r2SCAN gives a Ga atom (bonded to 4 O; 2.81 Å from the defect) at an O vacancy holding one H (charge +1; as H on metal; the missing O was bonded to 2 Ga and 1 Zn; nearest metals Ga at 1.6 Å, Zn at 2.3 Å, Ga at 2.8 Å, Ga at 2.8 Å and Ga at 3.2 Å) in gallium zinc oxide (amorphous, 5 Ga per 1 Zn) (remark: such values missed their lab check; a learned potential made the glass) a C_Q (e²qQ/h) of ⁷¹Ga of 29.1 MHz and a η (EFG) of 0.68.
HSE06 on r2SCAN geometries gives a Ga atom (bonded to 4 O; 3.01 Å from the defect) at an O vacancy with one H 2.4 Å away (charge -1; as H on metal; the missing O was bonded to 1 In, 1 Ga and 2 Zn; the metals nearest to the vacant site are In at 1.7 Å, In at 1.9 Å, Ga at 2.5 Å, In at 2.5 Å and In at 3.4 Å) in amorphous mixed oxide of indium, gallium and zinc in the atomic proportions 3:2:1 (remark: such values missed their lab check; a learned potential made the glass; it may ionize in a larger cell; metals trap two of the electrons, and in HSE06 such forms are almost never as stable as charge +1) a C_Q (e²qQ/h) of ⁷¹Ga of 15.5 MHz.